Formula  Case  Theory  Remark  Nuclear quadrupole coupling constant C_Q of ⁷¹Ga [MHz]  Asymmetry parameter of the nuclear quadrupole interaction
a-InGaZnO4 model prepared by cooling at 270 K/ps  Ga atom (bonded to 5 O; 3.55 Å from the defect) at an O vacancy holding two H (charge +2; as one H on metal and a hydroxyl; the missing O was bonded to 1 In, 1 Ga and 2 Zn; nearest metals Ga at 1.8 Å, In at 2.1 Å, Zn at 2.4 Å, Zn at 2.5 Å and In at 3.5 Å)  r²SCAN  such values missed their lab check; a learned potential made the glass  10.6  0.42